| compound | case | method | remark | result |
|---|---|---|---|---|
| single gas-phase pair of neutral Sc and Mn atoms | lowest state found, E(AB) − E(A) − E(B) | scalar-relativistic Hartree-Fock | not checked against measurements | interatomic potential energy U(r) at r = 0.2 Å 9898.4 eV; interatomic potential energy U(r) at r = 0.25 Å 6153.7 eV; interatomic potential energy U(r) at r = 0.3 Å 3965.4 eV; interatomic potential energy U(r) at r = 0.35 Å 2652.6 eV; interatomic potential energy U(r) at r = 0.4 Å 1849.9 eV; interatomic potential energy U(r) at r = 0.45 Å 1342.3 eV |
| single gas-phase pair of neutral Pt and Hg atoms | lowest state found, E(AB) − E(A) − E(B) | scalar-relativistic CCSD(T) | not checked against measurements; lacks spin-orbit coupling, which matters here | interatomic potential energy U(r) at r = 2 Å 2.807 eV; interatomic potential energy U(r) at r = 2.2 Å 0.120 eV; interatomic potential energy U(r) at r = 2.4 Å -0.657 eV |
| single gas-phase pair of neutral K and Cd atoms | lowest state found, E(AB) − E(A) − E(B) | scalar-relativistic MP2 | not checked against measurements | interatomic potential energy U(r) at r = 2.2 Å 2.860 eV; interatomic potential energy U(r) at r = 2.4 Å 1.637 eV; interatomic potential energy U(r) at r = 2.6 Å 0.912 eV; interatomic potential energy U(r) at r = 2.8 Å 0.485 eV; interatomic potential energy U(r) at r = 3 Å 0.239 eV; interatomic potential energy U(r) at r = 3.25 Å 0.080 eV |
| single gas-phase pair of neutral H and W atoms | lowest state found, E(AB) − E(A) − E(B) | scalar-relativistic Hartree-Fock | not checked against measurements | interatomic potential energy U(r) at r = 0.3 Å 498.0 eV; interatomic potential energy U(r) at r = 0.35 Å 342.5 eV; interatomic potential energy U(r) at r = 0.4 Å 244.1 eV |
| single gas-phase pair of neutral Y and Re atoms | lowest state found, E(AB) − E(A) − E(B) | scalar-relativistic MP2 | not checked against measurements | interatomic potential energy U(r) at r = 0.7 Å 1013.9 eV; interatomic potential energy U(r) at r = 0.8 Å 605.6 eV; interatomic potential energy U(r) at r = 0.9 Å 366.2 eV; interatomic potential energy U(r) at r = 1 Å 222.7 eV |
| single gas-phase pair of neutral Mn and Xe atoms | lowest state found, E(AB) − E(A) − E(B) | scalar-relativistic MP2 | not checked against measurements | interatomic potential energy U(r) at r = 1 Å 171.3 eV; interatomic potential energy U(r) at r = 1.1 Å 111.6 eV; interatomic potential energy U(r) at r = 1.2 Å 75.69 eV; interatomic potential energy U(r) at r = 1.3 Å 51.13 eV; interatomic potential energy U(r) at r = 1.4 Å 34.65 eV; interatomic potential energy U(r) at r = 1.5 Å 23.63 eV |
| single gas-phase pair of neutral Na and W atoms | lowest state found, E(AB) − E(A) − E(B) | scalar-relativistic LDA | not checked against measurements; lacks spin-orbit coupling, which matters here | interatomic potential energy U(r) at r = 2.6 Å -1.414 eV |
| an isolated pair of neutral V and Fe atoms | lowest electronic state found, relative to the separate atoms | scalar-relativistic ωB97M-V | not checked against measurements | interatomic potential energy U(r) at r = 0.5 Å 1061.9 eV; interatomic potential energy U(r) at r = 0.6 Å 530.9 eV; interatomic potential energy U(r) at r = 0.7 Å 279.0 eV; interatomic potential energy U(r) at r = 0.8 Å 154.3 eV; interatomic potential energy U(r) at r = 0.9 Å 88.00 eV; interatomic potential energy U(r) at r = 1 Å 49.99 eV |
| an isolated pair of neutral Cl and Ba atoms | lowest electronic state found, relative to the separate atoms | scalar-relativistic PBE0 | not checked against measurements | interatomic potential energy U(r) at r = 0.25 Å 9742.4 eV; interatomic potential energy U(r) at r = 0.3 Å 6407.3 eV; interatomic potential energy U(r) at r = 0.35 Å 4314.6 eV; interatomic potential energy U(r) at r = 0.4 Å 3027.4 eV; interatomic potential energy U(r) at r = 0.45 Å 2203.8 eV; interatomic potential energy U(r) at r = 0.5 Å 1652.0 eV |
| single gas-phase pair of neutral Br and Kr atoms | lowest state found, E(AB) − E(A) − E(B) | scalar-relativistic Hartree-Fock | not checked against measurements | interatomic potential energy U(r) at r = 1.3 Å 56.17 eV; interatomic potential energy U(r) at r = 1.4 Å 39.24 eV; interatomic potential energy U(r) at r = 1.5 Å 27.96 eV; interatomic potential energy U(r) at r = 1.6 Å 20.50 eV; interatomic potential energy U(r) at r = 1.8 Å 11.11 eV; interatomic potential energy U(r) at r = 2 Å 5.923 eV |
| an isolated pair of neutral H and Cu atoms | lowest electronic state found, relative to the separate atoms | scalar-relativistic MP2 | not checked against measurements | interatomic potential energy U(r) at r = 0.6 Å 30.54 eV; interatomic potential energy U(r) at r = 0.7 Å 16.41 eV; interatomic potential energy U(r) at r = 0.8 Å 8.311 eV; interatomic potential energy U(r) at r = 0.9 Å 3.446 eV; interatomic potential energy U(r) at r = 1 Å 0.507 eV; interatomic potential energy U(r) at r = 1.1 Å -1.219 eV |
| an isolated pair of neutral Rb and Tc atoms | lowest electronic state found, relative to the separate atoms | scalar-relativistic LDA | not checked against measurements; the basis may hold a barely bound electron too tightly | interatomic potential energy U(r) at r = 0.35 Å 6535.3 eV |
| single gas-phase pair of neutral P and Ge atoms | lowest state found, E(AB) − E(A) − E(B) | scalar-relativistic Hartree-Fock | not checked against measurements | interatomic potential energy U(r) at r = 0.2 Å 9100.1 eV; interatomic potential energy U(r) at r = 0.25 Å 5686.1 eV; interatomic potential energy U(r) at r = 0.3 Å 3688.4 eV; interatomic potential energy U(r) at r = 0.35 Å 2485.8 eV; interatomic potential energy U(r) at r = 0.4 Å 1746.6 eV; interatomic potential energy U(r) at r = 0.45 Å 1275.0 eV |
| an isolated pair of neutral Cl and Sc atoms | lowest electronic state found, relative to the separate atoms | scalar-relativistic r2SCAN | not checked against measurements | interatomic potential energy U(r) at r = 0.45 Å 1074.4 eV; interatomic potential energy U(r) at r = 0.5 Å 808.4 eV; interatomic potential energy U(r) at r = 0.6 Å 488.0 eV; interatomic potential energy U(r) at r = 0.7 Å 314.1 eV; interatomic potential energy U(r) at r = 0.8 Å 198.0 eV; interatomic potential energy U(r) at r = 0.9 Å 122.7 eV |
| single gas-phase pair of neutral Se and Sn atoms | lowest state found, E(AB) − E(A) − E(B) | scalar-relativistic PBE0 | not checked against measurements | interatomic potential energy U(r) at r = 2.2 Å -4.381 eV |
| an isolated pair of neutral Be and Rh atoms | lowest electronic state found, relative to the separate atoms | scalar-relativistic CCSD(T) | not checked against measurements | interatomic potential energy U(r) at r = 0.9 Å 46.20 eV; interatomic potential energy U(r) at r = 1 Å 27.27 eV; interatomic potential energy U(r) at r = 1.1 Å 16.03 eV; interatomic potential energy U(r) at r = 1.2 Å 9.248 eV; interatomic potential energy U(r) at r = 1.3 Å 4.575 eV; interatomic potential energy U(r) at r = 1.4 Å 1.604 eV |